Calculations on neutral Pt on the In site (Pt_In) (4-fold site) in In₂PtSc in C2/m (supercell size: 32 atoms) with DFT-PBEsol yield a DOS near EF (about ±0.4 eV) of 0.549 states/eV per atom.
With MACE-MPA-0 (machine-learned potential), we obtain for a neutral Se-on-S antisite (site 2 of 2) in a sheet of Pt3TeS4Se (36-atom cell, from the pure elements) a ΔEf of 0.00 eV.
With BEEF-vdW, we obtain for the (001) surface plane of Ni₂Pt₂CoMn in P2/m (19.0 Å thick film) a WF of 5.14 eV.
Calculations on a slab model of the (001) surface of La₅P₄As (film thickness ~11 Å, {110}-oriented with respect to the parent cubic axes, Ce in place of the outermost La) with PBEsol+SOC yield a total magnetic moment per atom of 0.13 μ_B/atom.
With PET-OMat-S (machine-learned potential), we obtain for neutral N at an interstitial site (Nᵢ) in Ni₅Pt₅Co₂ in C2/m (pure-element reservoirs, 36-atom supercell) a ΔEf of 1.15 eV.
With DFT (LDA), we obtain for Lu on the In site (Lu_In) in GaInO₃ II (1/6 substitution) (remark: doubtful: it includes the strain energy of another functional's geometry) a ΔE_sub of -4.67 eV.
Calculations on a neutral Cu vacancy (V_Cu) (next to 2 Ag, 8 Cu and 2 Ir) in Cu₆AgIr in P4/mmm (supercell size: 32 atoms) with r²SCAN+SOC yield a DOS near EF (about ±0.4 eV) of 0.571 states/eV per atom.
Calculations on a neutral Fr vacancy (7-fold site) in Fr2Se3 in Cc (30-atom cell) with DFT-PBEsol yield a calculated largest energy gap near the Fermi level of 0.640 eV and a calculated E_LUMO − E_HOMO of 0.000 eV.
Calculations on Sc on the Yb site (Sc_Yb) in Hg₂Yb in P6/mmm (1/12 substitution) with vdW-DF2 yield a ΔE_sub of 1.26 eV.
With PBEsol+DMFT, we obtain for Rh₂Mg in Fd3̄m a largest long-lived d-shell local moment in the paramagnetic state of 0.123 μB and a maximum instantaneous local moment of a d shell of 1.184 μB.
Calculations on V₇Ta₆ in R3̄m with DFT-PBEsol yield an E_form of -0.07 eV atom⁻¹.
Calculations on AgPt₈ in P3̄1m with PET-OMAD-S (machine-learned potential) yield a mean atomic volume of 15.1 Å3/atom.
Calculations on an isolated sheet of HfS₂Br₂ in C2/m (thickness 1 layer) with r²SCAN+D3(BJ) yield a cleaving energy of 0.23 J m⁻².
With HISS+SOC, we obtain for the (001) surface plane of GaMgAs in C2 (7.5 Å thick film) a WF of 3.45 eV.
With r²SCAN+D3(BJ), we obtain for two-layer pseudowollastonite (calcium metasilicate) an E_form of -3.30 eV atom⁻¹. Experiment gives it a formation enthalpy of -377.4 kcal/mol, or -3.273 eV/atom (α (pseudowollastonite), 298 K).
With DFT-PBEsol, we obtain for Sr on the Na site (Sr_Na) in NaBC in P6₃/mmc (with 7.14% strontium) (remark: doubtful: the moment doesn't fit the electron count, so bands are partly filled on this k-mesh) a total spin magnetic moment of the cell of 0.528 μB and a largest local magnetic moment (spin contribution) of 0.049 μB.